{"compound": "PdAgAuIn intermetallic", "space_group": "P3m1, #156", "method": "r²SCAN", "computed E_gap [eV]": 0.00}
{"compound": "Bi2MnFeO6 (bismuth manganese iron oxide)", "space_group": "R3, #146", "system": "biaxially strained by +1.5% in the (0001) plane", "method": "GGA-PBEsol", "unit cell dimension a [Å]": 5.574, "length of lattice vector c [Å]": 13.16, "D_calc [g/cm^3]": 8.789, "average nearest-neighbor distance [Å]": 2.031, "d_min(O–first shell) [Å]": 1.933, "longest center-to-vertex distance in the O coordination polyhedron [Å]": 2.090}
{"compound": "Tl2Ga2S3Se", "space_group": "Pm, #6", "method": "PBE+D3(BJ)", "conduction-band effective mass [m₀]": 0.37}
{"compound": "SnSSe", "space_group": "P-3m1", "system": "+0.5% biaxial strain in the (0001) plane", "method": "PET-MAD-S 1.6+D3(BJ) (machine-learned potential)", "lowest zone-centre optic mode frequency (negative when imaginary) [cm^-1]": 26.89}